Computed values

| Crystal | Symmetry | Case | Functional | Remark | Result |
|---|---|---|---|---|---|
| LaPdAs | P63/mmc | - | r²SCAN | - | magnetization M 0.00 Bohr magnetons per atom |
| Pd2As | P-62m | (11-21) surface | PET-MAD, on a structure that it relaxed and DFT didn't | - | ΔE$_{ads}$ of H* (MLFF energy, MLFF-optimised geometry) -0.29 eV; ΔE$_{ads}$ of S* (MLFF energy, MLFF-optimised geometry) -0.66 eV; E$_{ads}$(H) − E$_{ads}$(S) (MLIP relaxation and energies) 0.37 eV |
| I$_2$La | C2/m, #12 | - | r2SCAN+rVV10 | - | maximum local moment m$_{max}$ 0.41 μ_B; μ$_{0M}$ 0.00 T; E(lowest non-FM order) − E(FM) -3 meV per magnetic atom |
| 1000 °C-grown ZnTe + 11% ZnSe alloy (anion share 0.31, P dopant at 10^17.62 atoms/cm³) | - | - | VASP (PBEsol) | in holes, at the solubility limit | log10 of the doping limit in cm⁻³ 20.19 |
| CdTe: CdTe with 2 Cl added and 3 Te removed, in charge state +2, structure fac72c | - | - | r²SCAN | - | ΔE vs. initial structure -0.31 eV |
| Re10Ga11Si9 | P2 | - | r²SCAN | - | volume per atom 13.7 A^3/atom |
| Pt$_2$Si$_2$Yb | I4/mmm, #139 | (112) face | r²SCAN | - | workfunction 4.32 eV |
| I$_2$Sc$_2$Si | R-3m, #166 | - | optB86b-vdW | - | volume per atom 27.6 A^3/atom |